[hybrid DFT (HSE06)] wurtzite GaN (P63mc), Mn on Ga's site next to a vacancy of Ga, charge -3, spin 2, about Cs symmetry, nucleus: Ga with 4 N at 1.87 to 1.97 Å, 3.14 Å from the atom with the most spin, mean of 2 alike (remark: may be spin-contaminated): C_Q(⁶⁹Ga) = -22.1 MHz, EFG asymmetry parameter η = 0.34, N↑ − N↓ in the atom's Voronoi cell = 0.016 electrons, s contribution to the site's PAW-sphere spin magnetisation = 0.008 electrons, p contribution to the site's PAW-sphere spin magnetisation = 0.013 electrons, atomic d spin population ρ_d (PAW sphere) = -0.002 electrons